Compound & Case & Method & Result \\
\hline
second intermediate in the aqueous cleavage of the Si-N bond of Si(SiH3)2(NH2)-NHSiH3 (a cluster model of silicon-rich nitride) by HF with H3O⁺ & 3 further explicit waters, etchant at 1 mol/L, its parts already together, associative path; at this point: adduct & ωB97M-V/SMD//B3LYP-D4 & WBI(Si–N_leaving) 0.40; partial charge on the central Si from IAO population analysis 0.96 e; IAO atomic charge on the departing N atom -0.96 e; Wiberg bond index (WBI) for the new Si-F bond 0.46 \\
fourth intermediate in the aqueous cleavage of the Si-N bond of Si(NH2)F2-NHSiH3 (a cluster model of silicon nitride) by H2PO4⁻ & 3 further explicit waters, etchant at 1 mol/L, associative path; at this point: adduct & ωB97M-V/SMD//B3LYP-D4 & WBI(Si–N_leaving) 0.45; partial charge on the central Si from IAO population analysis 1.87 e; IAO atomic charge on the departing N atom -0.92 e \\
second TS of Si-N bond scission by H$_{3}$PO$_{4}$ in aqueous solution (SiF$_{3}$-N(SiH$_{3}$)$_{2}$ cluster model of silicon nitride) & no further explicit waters, etchant at 1 mol/L, associative path; at this point: H transfer & ωB97M-V/SMD//B3LYP-D4 & WBI(Si–N_leaving) 0.63; partial charge on the central Si from IAO population analysis 1.99 e; IAO atomic charge on the departing N atom -1.25 e \\
the third transition state in the aqueous cleavage of the Si-N bond of SiF3-NHSiH3 (a cluster model of silicon nitride) by H3PO4 & 6 further explicit waters, etchant at 1 mol/L, associative path; at this point: Si-O forms & ωB97M-V/SMD//B3LYP-D4 & WBI(Si–N_leaving) 0.50; partial charge on the central Si from IAO population analysis 2.00 e; IAO atomic charge on the departing N atom -0.95 e; Si-O WBO (bond being formed) 0.05 \\
the first transition state in the aqueous cleavage of the Si-N bond of SiF3-NHSiH3 (a cluster model of silicon nitride) by water & no further explicit waters, etchant at 1 mol/L, associative path; at this point: Si-O forms and H transfer & ωB97M-V/SMD//B3LYP-D4 & WBI(Si–N_leaving) 0.60; partial charge on the central Si from IAO population analysis 2.03 e; IAO atomic charge on the departing N atom -1.11 e; Si-O WBO (bond being formed) 0.44 \\
the fifth intermediate in the aqueous cleavage of the Si-N bond of Si(NH2)3-NHBH2 (a cluster model of SiBN) by water (helped by H3PO4) & 3 further explicit waters, etchant at 1 mol/L, associative path; at this point: adduct & ωB97M-V/SMD//B3LYP-D4 & WBI(Si–N_leaving) 0.33; partial charge on the central Si from IAO population analysis 1.76 e; IAO atomic charge on the departing N atom -0.82 e \\
the third transition state in the aqueous cleavage of the Si-N bond of Si(NH2)3-NH2 (a cluster model of silicon nitride) by F⁻ & 2 further explicit waters, etchant at 1 mol/L, associative path; at this point: Si-N breaks & ωB97M-V/SMD//B3LYP-D4 & WBI(Si–N_leaving) 0.13; partial charge on the central Si from IAO population analysis 1.81 e; IAO atomic charge on the departing N atom -0.85 e \\
sixth transition state in the aqueous cleavage of the Si-N bond of SiF3-N(SiH3)2 (a cluster model of silicon nitride) by H3PO4 & 2 further explicit waters, etchant at 1 mol/L, associative path; at this point: Si-N breaks and H transfer & ωB97M-V/SMD//B3LYP-D4 & WBI(Si–N_leaving) 0.07; partial charge on the central Si from IAO population analysis 1.99 e; IAO atomic charge on the departing N atom -1.16 e \\
second intermediate in the aqueous cleavage of the Si-N bond of Si(NHSiH3)2(OH)-NHSiH3 (a cluster model of silicon nitride) by HF with H3PO4 & 3 further explicit waters, etchant at 1 mol/L, its parts already together, associative path; at this point: adduct & ωB97M-V/SMD//B3LYP-D4 & WBI(Si–N_leaving) 0.53 \\
second transition state in the aqueous cleavage of the Si-N bond of Si(CH2SiH3)(OH)2-NHSiH3 (a cluster model of SiCN) by HO2⁻ (keeping its O-O bond) & 3 further explicit waters, etchant at 1 mol/L, associative path; at this point: H transfer & ωB97M-V/SMD//B3LYP-D4 & WBI(Si–N_leaving) 0.47; partial charge on the central Si from IAO population analysis 1.72 e; IAO atomic charge on the departing N atom -1.06 e \\
third transition state in the aqueous cleavage of the Si-N bond of SiCl(OH)2-NHSiH3 (a cluster model of nitride with leftover Cl) by HF2⁻ with NH4⁺ & 3 further explicit waters, etchant at 1 mol/L, its parts already together, associative path; at this point: Si-N breaks & ωB97M-V/SMD//B3LYP-D4 & WBI(Si–N_leaving) 0.22; partial charge on the central Si from IAO population analysis 1.79 e; IAO atomic charge on the departing N atom -0.97 e \\
second saddle point for aqueous scission of the Si-N bond in Si(NH$_{2}$)$_{2}$(OH)-N(SiH$_{3}$)$_{2}$ by HF in the presence of HCl (silicon nitride cluster model) & 3 further explicit waters, etchant at 1 mol/L, its parts already together, associative path; at this point: H transfer & ωB97M-V/SMD//B3LYP-D4 & WBI(Si–N_leaving) 0.69; partial charge on the central Si from IAO population analysis 1.82 e; IAO atomic charge on the departing N atom -1.34 e \\